First-principles data

Crystal & Method & Remark & Ti–Br distance in the transition state, breaking bond [Å] & Absolute value of the transition-state imaginary frequency, frozen slab [cm-1] & Transition-state net Bader charge of the adsorbate [e] & ZPE correction to the forward barrier [eV] \\
\hline
Ti(HBr)(NH)Br₃(ads) → Ti(NH)Br₃(ads) + HBr(ads) on mixed-terminated (N/Ti) TiN(100) & rev-vdW-DF2 & freeing the products takes more than this barrier; a reactant or product has no intact minimum & 4.01 & 13 & -1.03 & -0.01 \\